1. Ga6N2PAs3 (space group P1), C substitutional on N (site 2 of 2), on 1 of 4 sublattice sites: MACE-MPA-0 (machine-learned potential) substitution energy E_sub 1.61 eV
2. Ga7AlN6P2 (space group P3m1), Sn substitutional on P (next to 1 Al and 3 Ga), on 1 of 8 sublattice sites: PET-OMAD-S (machine-learned potential) substitution energy E_sub 1.95 eV
3. Nb5Se4 (space group I4/m), Zn substitutional on Nb (7-fold site), on 1 of 15 sublattice sites: r²SCAN+rVV10 (remark: doubtful: it includes the strain energy of another functional's geometry) substitution energy E_sub 1.29 eV
4. Ba2V5O9 (space group P4/mmm), P substitutional on O (site 4 of 4), on 1 of 18 sublattice sites: HSE06 hybrid DFT substitution energy E_sub 6.97 eV
5. La2PoH4 (space group R-3m), I substitutional on Po, on 1 of 4 sublattice sites: HSE06 hybrid DFT substitution energy E_sub 0.47 eV
6. Cs3RbCu2P2 (space group Pm), Si substituting for P (10-fold site), 1 in 8: DFT-LDA (remark: doubtful: it includes the strain energy of another functional's geometry) substitution energy E_sub 2.09 eV
7. Mo4S2Se5Te (space group Pm), Nb substitutional on Mo (next to 2 S, 3 Se and 1 Te), on 1 of 16 sublattice sites: r²SCAN+D3(BJ)+SOC (remark: doubtful: it includes the strain energy of another functional's geometry) substitution energy E_sub -0.74 eV
8. stibnite Sb2S3 (space group Pnma), W substituting for Sb (5-fold site), 1 in 16: rVV10 substitution energy E_sub 1.51 eV
9. CoV (space group Pm-3m), Fe substitutional on Co, on 1 of 16 sublattice sites: PET-OMat-S (machine-learned potential) substitution energy E_sub -0.03 eV
10. cotunnite hafnium(IV) oxide (space group Pnma), Pd substitutional on Hf, on 1 of 8 sublattice sites: r²SCAN+D3(BJ)-ATM substitution energy E_sub 10.92 eV
11. LuF3 (space group Pm-3m), S substituting for F, 1 in 24: DFT (PBEsol) substitution energy E_sub 5.79 eV
12. Al6As5Sb (space group Pmm2), Zn substitutional on Al (site 1 of 4), on 1 of 12 sublattice sites: r2SCAN meta-GGA substitution energy E_sub 1.11 eV
13. johachidolite CaAlB3O7, Ge substitutional on Al, on 1 of 4 sublattice sites: HSE06 hybrid DFT substitution energy E_sub 6.68 eV
14. HgSbAs (space group P3m1), Si substitutional on Sb, on 1 of 9 sublattice sites: HSE06 hybrid DFT substitution energy E_sub 0.37 eV
15. CdHgZnS3 (space group P21), Sn substituting for Hg, 1 in 6: MACE-MPA-0 (machine-learned potential) substitution energy E_sub 0.15 eV
16. ScPS4, Ti substituting for Sc in a sheet, 1 in 6: HSE06 hybrid DFT substitution energy E_sub 1.50 eV
17. Sc4CS3 (space group I4/mmm), Cl substitutional on S (site 2 of 2), on 1 of 12 sublattice sites: r²SCAN+SOC (remark: doubtful: it includes the strain energy of another functional's geometry) substitution energy E_sub 1.56 eV
18. Cu2HfS2Se (space group P-1), Br substitutional on Se, on 1 of 4 sublattice sites: DFT (PBEsol) substitution energy E_sub 0.95 eV
19. Zr3C2S (space group P6_3/mmc), N substitutional on C, on 1 of 16 sublattice sites: DFT (PBEsol) substitution energy E_sub -1.62 eV
20. La2Sn2O7 (space group Fd-3m), Ge substituting for O (next to 2 Sn), 1 in 28: SevenNet-l3i5 (machine-learned potential) substitution energy E_sub 7.52 eV
21. Nb4FeP (space group P4/mcc), Ta substitutional on Nb, on 1 of 16 sublattice sites: OFR2 (remark: doubtful: it includes the strain energy of another functional's geometry) substitution energy E_sub -0.01 eV
22. trilead tetraoxide (Pb3O4) (space group P4_2/mbc), Mo substitutional on Pb (3-fold site), on 1 of 12 sublattice sites: r2SCAN meta-GGA (remark: doubtful: two programs disagree under PBEsol) substitution energy E_sub -3.09 eV
23. ScAgCuAl (space group F-43m), Cd substitutional on Al, on 1 of 8 sublattice sites: DFT (PBEsol) substitution energy E_sub 0.56 eV
24. tantalum disilicide (TaSi2) (space group P3_212), Ti substitutional on Si, on 1 of 18 sublattice sites: OFR2 (remark: doubtful: it includes the strain energy of another functional's geometry) substitution energy E_sub 0.81 eV